DFT results

DFT (LDA) run on MgZnO2 in P3m1 finished: ΔE relative to Pna21 = 1.00 meV atom⁻¹
PBE0 run on tetragonal Nb2La2PbO9 in I4/mmm, on the lattice of BaLa2Nb2O9 finished: calculated band gap = 3.47 eV
DFT (LDA) run on tetragonal InRhTa4 in I422 finished: E_f = 0.15 eV per atom
vdW-DF2 run on tetragonal ZnSc2Sb4 in P-4m2 (remark: doubtful: the k-mesh, or the interpolation on it, may be too coarse) finished: electronic DOS in a window of about ±0.2 eV centered on the Fermi energy = 0.401 states/eV per atom